Computed values

| formula | space group | method | G_VRH [GPa] | Hill Young's modulus EH [GPa] | maximum zone-centre vibrational frequency of the computational cell [cm^-1] | E_mix (ref. Li2BaMgP2O8 and Li2BaMgAs2O8, both P-3) [meV atom⁻¹] | Poisson's ratio (Voigt–Reuss–Hill average) | longitudinal sound speed in the polycrystalline material [km s⁻¹] |
|---|---|---|---|---|---|---|---|---|
| Li2BaMgAsPO8 | P3, No. 143 | MACE-MPA-0 (machine-learned potential) | 50.49 | 126.1 | 986.5 | 2.761 | 0.249 | 6.116 |